DFT results

compound	space group	case	functional	remark	initial-state Hf 4f binding-energy shift from the perfect crystal (one atom 2.5 Å from the defect's centre) [eV]	initial-state Hf 4f binding-energy shift from the perfect crystal (one atom 2.7 Å from the defect's centre) [eV]	initial-state Hf 4f binding-energy shift from the perfect crystal (one atom 3.4 Å from the defect's centre) [eV]
monoclinic HfO2	P2_1/c, #14	substitutional magnesium impurity at the hafnium site neighboring a substitutional sulfur impurity at the oxygen site, 0 charge state, on the oxygen site with 3 hafnium neighbors between 2.04 and 2.14 Å	r2SCAN	such values missed their lab check, which had only other elements	0.04	-0.04	0.12